formula  system  method  remark  result
substitutional Ru on the Ni site in amorphous Ni₅₀Zr₅₀  average over sites  RPBE on r2SCAN geometries  not checked against measurements; a learned potential made the glass; only 2 sites gave a value  site-substitution energy against elemental bulk Ru and Ni -0.12 eV
substitutional Hf at the Al site 4.9 Å below the Al/Sc-terminated Al₃Sc(111) surface  -  RPBE on rescaled rev-vdW-DF2 geometries  the same calculation in rev-vdW-DF2 missed its lab check on pure metals  energy to replace one aluminum atom with hafnium using the elemental solids as reservoirs 1.12 eV
W on Ta's site in amorphous TaN  mean over sites  PBEsol on r2SCAN geometries  not checked against measurements; a learned potential made the glass  site-substitution energy against elemental bulk W and Ta 1.49 eV
single Ag_Ru defect on a site 0.8 Å under the stepped (10-15) surface of Ru  -  RPBE on rescaled rev-vdW-DF2 geometries  the same calculation in rev-vdW-DF2 missed its lab check on pure metals  energy to replace one ruthenium atom with silver using the elemental solids as reservoirs 0.44 eV; E_seg (vs. equivalent site 3.9 Å deep, negative when this site is preferred) -1.30 eV
substitutional Si atom in the top layer of Pd(100)  -  rev-vdW-DF2  this method missed its lab check on pure metals  energy to replace one palladium atom with silicon using the elemental solids as reservoirs -2.25 eV; E_seg (vs. equivalent site 3.9 Å deep, negative when this site is preferred) -0.25 eV
O substituting for one Ti atom at a depth of 4.5 Å in Ti(0001)  O shifts off the site during geometry optimization  r2SCAN+rVV10 on rescaled rev-vdW-DF2 geometries  the same calculation in rev-vdW-DF2 missed its lab check on pure metals; magnetic, but relaxed without spin  incorporation energy of O in place of Ti (vs. gaseous H₂O less H₂ for O, crystalline Ti for the removed atom) -1.41 eV
C substituting for one Ir atom at a depth of 4.4 Å in Ir(111)  C shifts off the site during geometry optimization  BEEF-vdW on rescaled rev-vdW-DF2 geometries  the same calculation in rev-vdW-DF2 missed its lab check on pure metals  ΔEf(C_Ir) vs. CH₄(g) − 2 H₂(g) and solid Ir 4.52 eV
Mo in place of one N atom 4.3 Å below the TiN(100) surface  Mo shifts off the site during geometry optimization  rev-vdW-DF2  this method missed its lab check on pure metals  substitution energy (Mo taken from solid Mo, N returned to gaseous NH3 minus 3/2 H2) 10.02 eV